{"formula": "AlYO3", "sg": "Imma, No. 74", "xc": "vdW-DF3-opt1", "remark": "without LO-TO splitting", "ω_max(Γ) [cm⁻¹]": 763}
{"formula": "FeCoGa2", "sg": "C2/m", "xc": "r2SCAN+rVV10", "remark": "doubtful: it relaxed to a cell whose proportions differ from the given one's by over 8%", "mean atomic volume [Å3/atom]": 12}
{"formula": "NiRu3Ti2", "sg": "R-3m, No. 166", "xc": "DFT-PBEsol", "lowest Γ-point phonon frequency excluding acoustic modes (imaginary reported as negative) [cm⁻¹]": -84.86}
{"formula": "GaCu2BTe4", "sg": "I-4, No. 82", "xc": "DFT (r2SCAN)", "mean atomic volume [Å3/atom]": 24}
{"formula": "SnAuZr5Hf", "sg": "Pmm2, No. 25", "xc": "DFT (LDA)", "remark": "doubtful: it includes the strain energy of another functional's geometry", "Zr6AuSn–Hf6AuSn mixing energy (Pm-3 endmembers as reference) [meV/atom]": 1.424}
{"formula": "AgBTe2", "sg": "C2/m", "xc": "hybrid DFT (HSE06)", "enthalpy of formation [eV/atom]": 0.1}
{"formula": "Zn5MgSe6", "sg": "P3m1, No. 156", "case": "in the unit cell of MgZn5S6", "xc": "DFT-PBEsol", "remark": "without LO-TO splitting", "ω_max(Γ) [cm⁻¹]": 401}
{"formula": "ScPtCoIn", "sg": "F-43m", "xc": "DFT (r2SCAN)", "mean atomic volume [Å3/atom]": 17}
{"formula": "NbGaBa2O6", "sg": "Fm-3m, No. 225", "xc": "hybrid DFT (HSE06)", "remark": "doubtful", "directionally averaged hole effective mass (harmonic mean) [m_e]": 1.268}
{"formula": "Te2Se", "sg": "R3m, No. 160", "case": "under 1.5 GPa pressure", "xc": "rev-vdW-DF2", "mean atomic volume [Å3/atom]": 29}
{"formula": "SrMg2H6", "sg": "P-31m", "case": "-2.25% biaxial strain in the (11-20) plane", "xc": "PET-MAD-S 1.6 (machine-learned potential)", "remark": "without LO-TO splitting", "ω_max(Γ) [cm⁻¹]": 1389}
{"formula": "CoLa", "sg": "R-3m, No. 166", "xc": "MS-PBEl", "average Fermi velocity [10⁵ m/s]": 1.824}